filled beta-cristobalite-type TaCsN2 | r2SCAN | electronic contribution to the dielectric constant: 5.71 | lowest Γ-point optical vibrational wavenumber: -90 cm^-1 | frequency of the highest optical mode at the Γ point (LO–TO splitting included): 1123 cm^-1
KBr2Cl (space group P4/mmm, tetragonal) | r²SCAN+rVV10 with independent particles and HSE06's gap, where absorption reaches 1 per μm (remark: by direct transitions alone, 0.77 eV above the indirect gap) | optical absorption edge taken at α = 1 μm⁻¹: 3.53 eV
HgBaBO3 (space group C2/m, monoclinic) | r²SCAN+rVV10 | volume: 17.6 A^3/atom
Ti2Ga (space group P63/mmc) | r2SCAN | mass per unit volume: 5.68 g/cm^3 | E_hull (compound itself excluded from the hull): -6 meV/atom | E_coh: 4.53 eV per atom | density of states at the Fermi level: 0.70 per eV per atom